Q: What does GGA-PBEsol give for Cd2Mg3ZnO6 (P1) (remark: doubtful)?
A: The mean electronic relative permittivity is 4.325 and the long-wavelength refractive index (mean over directions) is 2.080.

Task: estimate the GGA-PBEsol result for Ca4SeTe3 (Cmmm) (remark: without LO-TO splitting).
Answer: top optical phonon 240 cm⁻¹

Q: What does N12 give for GdCuMnGe2 (I-4m2)?
A: The energy of formation is -0.54 eV per atom.

Q: What does r2SCAN meta-GGA give for Ba2La2O2SeS2 (C2/m)?
A: The volume is 26.9 Å³ per atom.